{"compound": "monoclinic ordered Ge₀.₆₂₅Si₀.₃₇₅", "space_group": "Pm", "method": "r²SCAN", "volume [A^3/atom]": 21.7}
{"compound": "BaZnH2O2At2", "space_group": "Cm", "method": "PET-MAD-S 1.6+D3(BJ) (machine-learned potential)", "volume [A^3/atom]": 23.4}